Computed values

When a carbon–oxygen defect pair (C_B–O_N) in boron nitride (space group F4̄3m) (charge +1, spin 1/2, about C3v symmetry, nucleus: B with 1 O at 1.53 Å and 3 N at 1.53 to 1.55 Å, 2.91 Å from the atom with the most spin, mean of 3 alike) is calculated with HSE06 hybrid DFT (remark: in a test radical the isotropic part was over 25% off the all-electron value), the boron-11 hyperfine tensor eigenvalue closest to zero is 0.89 MHz, the boron-11 HFC principal value (second largest in magnitude) is -2.03 MHz, the principal ¹¹B hyperfine coupling constant with the largest absolute value is -2.63 MHz and the core-polarization contribution to the ¹¹B isotropic hyperfine coupling constant is -0.05 MHz.